First-principles data

Pb3Si3C4Ge2 [P3m1], -2% uniaxial strain along [1-100] by rev-vdW-DF2 -> a 3.366 angstrom, lattice parameter c 21.23 angstrom, density ρ 7.074 g/cm³, average distance from each atom to its closest neighbor 2.146 angstrom, shortest Si–X distance (X in the first shell) 1.875 angstrom, distance from silicon to the furthest atom in its first coordination sphere 2.456 angstrom
monoclinic HfO2 [P21/c] by DFT-PBEsol (remark: doubtful: it includes the strain energy of another functional's geometry) -> formation energy -3.56 eV/atom [measured: formation enthalpy -1144.7 kJ/mol, or -3.9547 eV/atom (monoclinic, 298 K)]
Ga1 In1 O6 Y2 [P-6m2], +1% [1-100] uniaxial strain by DFT-PBEsol -> calculated E_g 2.28 eV
Mn2Pt2SnSb [R3m] by PW91 (remark: doubtful: it includes the strain energy of another functional's geometry) -> formation energy -0.31 eV/atom
Mg4VN4 [P-43m] by PET-OMat-S (machine-learned potential) (remark: without LO-TO splitting) -> highest Γ-point phonon frequency 591 cm-1
Cr2 Sb1 Te1 [P-6m2], under biaxial strain of -2.4% in the (0001) plane by DFT (LDA) -> magnetic moment per atom 1.62 μB per atom
rhombohedral BaTiO3 by GW (G₀W₀@LDA) -> calculated direct band gap 4.782 eV [measured: BaTiO3 (tetragonal, P4mm): smallest direct gap 3.05 eV (single crystal, 298 K, from k^2 extrapolation, optical absorption edge)]
In1 N2 Sc1 [R-3m], -2.25% [0001] uniaxial strain by SevenNet-0 (machine-learned potential) -> total energy per atom referenced to zero strain 4.574 meV per atom, uniaxial tensile stress (negative in compression) -5.246 GPa
C2 Si1 W1 [P3m1] by MACE-MPA-0 (machine-learned potential) (remark: without LO-TO splitting) -> highest Γ-point phonon frequency 732 cm-1
Bi3Sb5 [R3m] by DFT-PBEsol -> volume 31.9 A^3/atom
InAl3O6 [Cm] by MACE-MPA-0 (machine-learned potential) -> isotropic shear modulus μ (Hill approximation) 75.02 GPa, VRH Young's modulus 194.9 GPa, polycrystalline Poisson's ratio ν (Hill average) 0.299, speed of sound (longitudinal, polycrystalline) 7.663 km/s, transverse acoustic velocity v_T in polycrystalline form 4.105 km/s, θ_D from the mean sound velocity 615.9 K
Nb1 P1 S5 [Pm] by DFT-PBE -> mean distance between the phosphorus site and the 6 closest atoms 2.543 angstrom